r2SCAN meta-GGA run on Sc2RuSnC (P4/mmm) finished: electrons per atom (filled shells, Sn 5p) = 3.1, band centre from the Fermi level (filled shells, Sn 5p) = -3.19 eV, electrons per atom (filled shells, C 2p) = 3.3, band centre from the Fermi level (filled shells, C 2p) = -4.15 eV
r2SCAN meta-GGA run on Mg12PdIn3 (P4/mmm, no. 123) finished: electrons per atom (filled shells, Pd 4d) = 9.7, band centre from the Fermi level (filled shells, Pd 4d) = -3.08 eV, electrons per atom (filled shells, In 5s) = 1.7, band centre from the Fermi level (filled shells, In 5s) = -5.59 eV, electrons per atom (filled shells, In 5p) = 3.6, band centre from the Fermi level (filled shells, In 5p) = -2.50 eV